r²SCAN run on Hf2Pt9Zn [P4/mmm, tetragonal] finished: quadrupole coupling size (Zn) = 1.67 MHz, highest NQR line (Zn) = 0.502 MHz
r²SCAN run on Ga2Sc5Sn [I4/mcm, tetragonal] finished: Curie Weiss temperature = 31 K
r2SCAN+U shifted to the HSE06 gap run on FeLi2O4Ti [Cc, monoclinic] finished: refractive index at 589 nm (at 15° from a) = 2.44, refractive index at 589 nm (along b) = 2.49, refractive index at 589 nm (at 15° from c) = 2.75
HSE run on Cl6K2NaY [P2_1/c, monoclinic] finished: computed least direct gap = 6.86 eV, computed band gap with spin-orbit coupling = 6.84 eV
r²SCAN run on CuGa2Ir2 [P4/mbm, tetragonal] (remark: elastically unstable) finished: elastic constant (C11) = 187 GPa, elastic constant (C12) = 263 GPa, elastic constant (C13) = 146 GPa, elastic constant (C33) = 321 GPa, elastic constant (C44) = 93.7 GPa, elastic constant (C66) = 36.4 GPa
r²SCAN run on As2Hf6V [P-62m, hexagonal] finished: bulk modulus = 134 GPa
r2SCAN+rVV10 run on Br8InLaSn2 [P2/m, monoclinic] finished: distance to the next valence band = 0.83 eV
r²SCAN run on Ti2MoAl [Fm-3m] finished: interband ε2 (0.5 eV) = 17, interband ε2 (0.75 eV) = 28, interband ε2 (1 eV) = 52, interband ε2 (1.25 eV) = 51, interband ε2 (1.5 eV) = 43, interband ε2 (2 eV) = 23
r²SCAN run on IrNi3 [Pmm2, orthorhombic] finished: width of hyperbolic range = 0.00 eV, mean interband ε2 from 800 to 2500 nm = 60
r2SCAN+rVV10 run on TaPtTe2 [P21/c] finished: plasma frequency = 1.75 eV, rms Fermi velocity = 2.29 ×10⁵ m/s, resistivity times mean free path = 40.9 ×10⁻¹⁶ Ω m², lowest plasma frequency = 1.48 eV, highest plasma frequency = 2.03 eV, resistivity times mean free path along best axis = 33.3 ×10⁻¹⁶ Ω m²
r2SCAN+rVV10 run on Br6Ca3Cl2Na2 [R-3m, rhombohedral] finished: quadrupole coupling size (Ca) = 0.588 MHz, highest NQR line (Ca) = 0.126 MHz, field gradient Vzz (Br) = -5.20 ×10²¹ V/m², field gradient's asymmetry (Br) = 0.46, quadrupole coupling size (Br) = 38.8 MHz, highest NQR line (Br) = 20.1 MHz
r2SCAN+U run on Ni4O12Sb2Zn3 [C2/c, monoclinic] finished: formation energy = -1.55 eV/atom
r²SCAN run on Al2LaY4 [R-3m, rhombohedral] finished: permittivity at 633 nm (ε1) = 0.76, permittivity at 633 nm (ε2) = 26
r2SCAN shifted to the HSE06 gap run on ytterbium(II) chloride [Pbca, orthorhombic] finished: onset of direct absorption at 1 per μm = 3.84 eV, computed onset above band gap = 0.30 eV, onset of direct absorption at 10 per μm = 3.93 eV, direct absorption at 589 nm = 0.00 per μm, efficiency of an ideal solar cell 0.5 μm thick by direct absorption = 0.3 %
HSE run on CrCsO4Tl [P2_1/m, monoclinic] finished: computed least direct gap = 3.46 eV, computed band gap with spin-orbit coupling = 3.39 eV, computed least direct gap with spin-orbit coupling = 3.39 eV
r²SCAN run on Y4GeSe3 [I4/mmm] finished: interband ε2 (0.5 eV) = 16, interband ε2 (0.75 eV) = 8.2, interband ε2 (1 eV) = 3.8, interband ε2 (1.25 eV) = 2.3, interband ε2 (1.5 eV) = 3.3, interband ε2 (2 eV) = 5.4